Calculated properties

## Ti<sub>4</sub>Ga<sub>3</sub> (space group P6/mmm, no. 191)
HSE06 results
K<sub>0</sub>: 131 GPa

## Au₂Cl₆CsRh (space group R3̄)
r²SCAN results
remark: without LO-TO splitting
highest Γ-point phonon frequency: 316 1/cm

## KMg<sub>4</sub>Sb<sub>3</sub> (space group R-3m, no. 166), (0001) in-plane biaxial strain of +2%
GW (G0W0@r²SCAN) results
calculated band gap E<sub>g</sub>: 1.5 eV

## Ba<sub>2</sub>CaB<sub>2</sub>O<sub>6</sub> (space group R-3m, no. 166)
PBEsol results
remark: doubtful: the cell is unstable against strain in DFT
c<sub>44</sub>: 17.36 GPa
VRH Poisson's ratio: 0.376
isotropic aggregate V<sub>P</sub>: 5.002 km/s
polycrystalline shear wave velocity: 2.234 km/s
Debye temperature from elastic constants: 314.5 K

## In<sub>2</sub>GeSb<sub>2</sub>Te<sub>7</sub> (space group P-3m1, no. 164)
rVV10 results
lowest q = 0 optical phonon frequency ν<sub>opt</sub> (minus sign if imaginary): -50.66 1/cm

## SeAs<sub>2</sub>O<sub>6</sub>F<sub>2</sub> (space group P-3, no. 147)
rVV10 results
c<sub>33</sub>: 35.22 GPa
c<sub>44</sub>: 14.07 GPa
maximum zone-centre phonon frequency ω<sub>max</sub> of the modelled cell: 783.3 1/cm
VRH Poisson's ratio: 0.240

## Ca<sub>2</sub>SCl<sub>2</sub> (space group R-3m, no. 166)
HSE06+BSE results
electron–hole binding energy of the lowest direct excitonic state: 1.011 eV
E<sub>opt</sub> (first bright exciton): 4.441 eV
RI at 589 nm (incl. excitons): 2.041

## Pb<sub>3</sub>ZnS<sub>4</sub> (space group P4/mmm, no. 123)
r²SCAN results
lowest q = 0 optical phonon frequency ν<sub>opt</sub> (minus sign if imaginary): -150.6 1/cm

## PdNO<sub>2</sub>Br<sub>6</sub> (space group Cmmm, no. 65), at a pressure of 1.5 GPa
HSE06+D3(BJ) results
DOS within ~0.2 eV of E<sub>F</sub>: 0.395 states/eV per atom

## Zr3Nb3C4 (space group C2)
PET-OMAD-S (machine-learned potential) results
K<sub>0</sub>: 214 GPa

## SnZrCl<sub>6</sub> (space group R-3, no. 148)
PET-MAD-S 1.6 (machine-learned potential) results
c<sub>44</sub>: 17.28 GPa
VRH Poisson's ratio: 0.241
isotropic aggregate V<sub>P</sub>: 3.265 km/s
polycrystalline shear wave velocity: 1.908 km/s
Debye temperature from elastic constants: 207.4 K

## TaCdAg (space group P4/nmm, no. 129)
HSE06 results
remark: doubtful: it includes the strain energy of another functional's geometry
heat of formation: 0.1 eV per atom

## Al<sub>2</sub>Te<sub>5</sub> (space group Cmc2<sub>1</sub>, no. 36)
PET-OMat-S+D3(BJ) (machine-learned potential) results
heat of formation: -0.3 eV per atom

## ReTiB2 (space group Amm2)
PBEsol results
K<sub>0</sub>: 309 GPa

## InAl<sub>5</sub>P<sub>6</sub> (space group C222, no. 21)
r²SCAN results
heat of formation: -0.7 eV per atom

## Ga<sub>4</sub>P<sub>3</sub>N (space group Pm-3m, no. 221)
MACE-MPA-0 (machine-learned potential) results
heat of formation: 0.1 eV per atom

## ScGe<sub>2</sub>GaSeS<sub>4</sub> (space group Cm, no. 8), in the ScGe<sub>2</sub>SbSeS<sub>4</sub> lattice
PBEsol results
remark: without LO-TO splitting
highest Γ-point phonon frequency: 288 1/cm

## zircon-type scandium orthovanadate
PBEsol results
maximum zone-centre phonon frequency ω<sub>max</sub> of the modelled cell: 921.8 1/cm

## HfCo<sub>2</sub>In (space group Fm-3m, no. 225)
SevenNet-l3i5 (machine-learned potential) results
V/N: 15 Å³ per atom

## Ru<sub>3</sub>P<sub>2</sub> (space group P-3m1, no. 164)
HSE06 results
V/N: 13 Å³ per atom

## YNiHgGe<sub>2</sub> (space group I-4m2, no. 119), under biaxial strain of +2.25% in the (001) plane, other dimensions fixed
HISS results
remark: without LO-TO splitting
highest Γ-point phonon frequency: 274 1/cm

## Hf<sub>2</sub>Ti<sub>2</sub>GeSi (space group P4mm, no. 99)
PBEsol results
c<sub>33</sub>: 306.5 GPa
c<sub>44</sub>: 91.93 GPa
VRH Poisson's ratio: 0.287

## Ga<sub>2</sub>Al<sub>3</sub>P<sub>3</sub>As<sub>2</sub> (space group R3m, no. 160)
r²SCAN results
remark: without LO-TO splitting
highest Γ-point phonon frequency: 455 1/cm

## NaCl-type zirconium monophosphide
r²SCAN results
DOS within ~0.2 eV of E<sub>F</sub>: 0.459 states/eV per atom
average band velocity magnitude at E<sub>F</sub>: 8.008 10⁵ m/s
isotropically averaged Drude plasma energy: 6.675 eV
direction-averaged ρλ: 9.555 10⁻¹⁶ Ω m²

## Ti3AlN2 (space group P63/mmc), on the lattice of Ti3GaN2
HSE06 results
calculated band gap E<sub>g</sub>: 0.0 eV

## Ag<sub>2</sub>ZnGa (space group Cmmm, no. 65)
HSE06 results
remark: doubtful: it relaxed to a cell whose proportions differ from the given one's by over 8%
K<sub>0</sub>: 80 GPa

## SrSnN (space group P4/nmm, no. 129)
PET-OMAD-S (machine-learned potential) results
heat of formation: -0.6 eV per atom

## Mn3B4 (space group Immm)
PBEsol results
DOS within ~0.4 eV of E<sub>F</sub>: 0.618 states/eV per atom
DOS spin polarization near E<sub>F</sub>: 14.43 %
maximum zone-centre phonon frequency ω<sub>max</sub> of the modelled cell: 927.5 1/cm
maximum local spin moment: 1.578 Bohr magnetons
experiment: ordered moment = 0.44 μB (orthorhombic, for Mn, 4.2 K, Mn II site)

## YLuO<sub>3</sub> (space group Pnma, no. 62)
HSE06 results
calculated E<sub>g</sub> (direct): 6.110 eV

## BaMn<sub>2</sub>P<sub>2</sub> (space group P-3m1, no. 164)
PBEsol+U+SOC results
calculated band gap E<sub>g</sub>: 0.0 eV

## Ti3Mo3RhCu (space group R3)
PBEsol results
DOS within ~0.2 eV of E<sub>F</sub>: 0.814 states/eV per atom
G<sub>H</sub>: 88.76 GPa
Hill Young's modulus E<sub>H</sub>: 232.9 GPa
c<sub>11</sub>: 320.6 GPa
c<sub>12</sub>: 144.8 GPa
c<sub>13</sub>: 159.7 GPa

## ZrWS<sub>3</sub>Se (space group P3m1, no. 156)
r²SCAN+rVV10 results
DOS within ~0.2 eV of E<sub>F</sub>: 0.268 states/eV per atom